Simulation summary

Task: estimate the PET-OMat-S (machine-learned potential) result for MnCoPtNi5 (No. 47) ((001) plane strained biaxially by -1.5%, remaining dimensions unchanged).
Answer: strain energy per atom 7.205 meV/atom and mean in-plane stress σ∥ (positive = tensile) -6.703 GPa

Q: What does HSE06@PBE give for a free-standing 2D crystal of PbSnCl4 (cell parameters taken from PbSnBr4)?
A: The electron affinity (EA) is 4.15 eV.

Task: estimate the PBE+D4 result for InAlSb2 (No. 115).
Answer: frequency of the lowest Γ-point optical mode (negative values denote imaginary frequencies) 44.50 1/cm

Q: What does PET-OMat-S (machine-learned potential) give for Hf6CoNi3Si6 (Cm) (remark: without LO-TO splitting)?
A: The maximum zone-center phonon frequency (no LO-TO splitting) is 404 1/cm.

Q: What does PBE+D3(BJ) give for Nb2SSe2Te (No. 156) (+1% biaxial strain parallel to (0001))?
A: The a is 3.475 Å, the c lattice constant is 12.55 Å, the mass density is 6.371 g cm⁻³, the mean nearest-neighbour distance is 2.586 Å, the shortest center-to-vertex distance in the Nb coordination polyhedron is 2.449 Å and the longest Nb bond length in the first coordination shell is 2.608 Å.

Q: What does PET-OMat-S (machine-learned potential) give for PdRuSi2 (P21/m)?
A: The cell volume per atom is 14.3 A^3/atom.

Task: estimate the PET-OMat-S (machine-learned potential) result for CuPt-ordered Ga2AsSb.
Answer: cell volume per atom 26.9 A^3/atom

Task: estimate the DFT (PBEsol) result for Pd2GeSi (No. 99).
Answer: mass density 8.876 g cm⁻³, mean nearest-neighbour distance 2.510 Å, a 3.395 Å, c lattice constant 5.088 Å and mean bond length between the Pd site and its 10 nearest neighbours 2.700 Å

Task: estimate the DFT-LDA result for HfSnO4 (No. 164) (+1% biaxial strain parallel to (0001)).
Answer: computed direct band gap 1.979 eV

Q: What does WC give for hematite (Fe2O3) (remark: doubtful: the run may have ended in a false, metastable or unconverged electronic or spin state)?
A: The largest local spin magnetic moment μ_spin is 3.487 μB.
Measurements on it find an ordered moment of 5 μB (α, corundum, for Fe, approximate, neutron diffraction).

Q: What does TASK give for Sn2Ge2STe3 (Cm) (remark: doubtful)?
A: The harmonic mean of the directional hole effective masses is 0.109 m_e.

Task: estimate the DFT (PBEsol) result for W2CoNi (P4/mmm) (remark: not the ground state).
Answer: cell volume per atom 13.0 A^3/atom

Q: What does GW (G0W0@PBE) give for TlInSeTe (No. 46)?
A: The computed band gap is 0.93 eV.

Q: What does DFT (r2SCAN) give for In2GaScN4 (No. 6)?
A: The mass density is 5.827 g cm⁻³, the mean nearest-neighbour distance is 2.042 Å, the a is 5.501 Å, the b-axis lattice constant is 3.445 Å, the c lattice constant is 6.020 Å and the conventional unit cell angle β is 90.14 °.

Task: estimate the TASK result for Mg2GeSiN4 (I-4) (at 5 GPa).
Answer: computed band gap 4.93 eV

Q: What does DFT (PBEsol) give for NiAl (No. 129) (cell parameters taken from NiCu)?
A: The mean nearest-neighbour distance is 2.384 Å and the mean bond length between the Al site and its 12 nearest neighbours is 2.540 Å.

Q: What does DFT (r2SCAN) give for Mg2SnGeO6 (No. 146)?
A: The harmonic mean of the directional hole effective masses is 1.874 m_e.

Task: estimate the SevenNet-l3i5+D3(BJ) (machine-learned potential) result for RbAlO2 (No. 33) (-2% biaxial strain parallel to (001)) (remark: doubtful).
Answer: strain energy per atom 5.867 meV/atom and mean in-plane stress σ∥ (positive = tensile) -2.312 GPa

Q: What does DFT (r2SCAN) give for Ag2CoMnF7 (No. 74)?
A: The largest local spin magnetic moment μ_spin is 3.830 μB.

Q: What does PBE0@PBE give for K4HF3 (P4/mmm)?
A: The computed direct band gap is 6.271 eV.

Task: estimate the SevenNet-0 (machine-learned potential) result for CuBiSe2 (No. 160).
Answer: elastic modulus C11 44.26 GPa, elastic modulus C12 39.18 GPa, elastic modulus C13 31.31 GPa, elastic modulus C33 60.78 GPa and elastic modulus C44 -5.71 GPa

Task: estimate the r2SCAN+rVV10 result for β-Bi2Pd (under uniaxial strain of -3.6% in the [110] direction) (remark: without LO-TO splitting).
Answer: maximum zone-center phonon frequency (no LO-TO splitting) 102 1/cm

Task: estimate the RPBE result for Ca2TiMnO6 (No. 123) (remark: not the ground state).
Answer: cell volume per atom 11.5 A^3/atom

Q: What does SevenNet-0+D3(BJ) (machine-learned potential) give for KLiS2 (P3m1)?
A: The cell volume per atom is 23.5 A^3/atom.

Q: What does DFT (PBE) give for InAl5N6 (R32)?
A: The cell volume per atom is 10.9 A^3/atom.

Task: estimate the DFT-LDA result for YZr2Ni3Al3 (Ima2).
Answer: electronic DOS in a window of about ±0.4 eV centered on the Fermi energy 0.592 states/eV per atom

Q: What does MACE-MPA-0 (machine-learned potential) give for InGaAl2S6 (No. 6)?
A: The VRH shear modulus G is 13.45 GPa, the Hill Young's modulus EH is 34.93 GPa, the Poisson's ratio (Voigt–Reuss–Hill average) is 0.299, the longitudinal sound speed in the polycrystalline material is 3.994 km s⁻¹, the isotropic aggregate VS is 2.140 km s⁻¹ and the θD from elastic constants is 245.4 K.

Q: What does DFT (PBE) give for HfVN2 (No. 47) (-1.5% biaxial strain parallel to (001))?
A: The a is 3.052 Å, the b-axis lattice constant is 3.088 Å, the c lattice constant is 4.401 Å, the mass density is 10.30 g cm⁻³, the mean nearest-neighbour distance is 2.171 Å and the shortest center-to-vertex distance in the N coordination polyhedron is 2.171 Å.

Q: What does vdW-DF-cx give for Hf2AuAl3 (No. 166) (-1.2% biaxial strain parallel to (11-20))?
A: The computed band gap is 0.00 eV.

Q: What does DFT (PBE) give for ZnCdSe2 (No. 156) ((0001) plane strained biaxially by +3.6%, remaining dimensions unchanged)?
A: The conduction-band effective mass is 0.06 m_e.

Task: estimate the DFT (PBE) result for LiAgTaNbO6 (No. 146) (remark: doubtful).
Answer: conduction-band effective mass 1.31 m_e

Task: estimate the rSCAN result for TiVSi4 (Amm2).
Answer: electronic DOS in a window of about ±0.2 eV centered on the Fermi energy 0.440 states/eV per atom